Computed values

Formula	Space group	Case	Theory	Remark	Result
CsLaTe2	R-3m	(11-20) surface, 11.7 Å film	DFT (PBEsol)	-	electron affinity 2.72 eV
Co-Ni compound Co4Ni3	P63/m	-	hybrid DFT (HSE06)	doubtful: the cells may be in different spin or electronic states, so their differences needn't come from the stated change	density of states within about 0.4 eV of the Fermi level 0.248 states/eV per atom; spin polarisation near the Fermi level -12.46 %; largest spin moment on one atom 2.164 μB
Sr-Ag-Au-Bi compound Sr2AgAuBi2	P-4m2	-	BLYP	-	theoretical band gap 0.00 eV
MgIn2As2 (magnesium indium arsenide)	P63/mmc	(0001)-oriented surface, 8.6 Å slab	DFT (PBEsol)	-	density of states within about 0.2 eV of the Fermi level 0.691 states/eV per atom